Simulation summary

Ru in P63/mmc, hexagonal, P–vacancy complex by RPBE on rescaled r²SCAN geometries (remark: not checked against measurements; the small cell strains the interstitial, raising its energy) -> base-10 logarithm of the number of vacancies per host atom needed to bind half of the phosphorus atoms at 100 °C -74.8, base-10 logarithm of the number of vacancies per host atom needed to bind half of the phosphorus atoms at 400 °C -42.3, base-10 logarithm of the number of vacancies per host atom needed to bind half of the phosphorus atoms at 800 °C -27.2
TiAl intermetallic in P4/mmm, tetragonal, V_Ti–P complex by r²SCAN+rVV10 on rescaled r²SCAN geometries (remark: not checked against measurements; run without spin, though r2SCAN would give the crystal moments) -> base-10 logarithm of the number of vacancies per host atom needed to bind half of the phosphorus atoms at 100 °C -49.6, base-10 logarithm of the number of vacancies per host atom needed to bind half of the phosphorus atoms at 400 °C -28.5, base-10 logarithm of the number of vacancies per host atom needed to bind half of the phosphorus atoms at 800 °C -18.7
NiAl intermetallic in Pm-3m, cubic, V_Ni–P complex by r²SCAN+rVV10 on rescaled r²SCAN geometries (remark: not checked against measurements) -> base-10 logarithm of the number of vacancies per host atom needed to bind half of the phosphorus atoms at 100 °C -43.9, base-10 logarithm of the number of vacancies per host atom needed to bind half of the phosphorus atoms at 400 °C -24.2, base-10 logarithm of the number of vacancies per host atom needed to bind half of the phosphorus atoms at 800 °C -15.0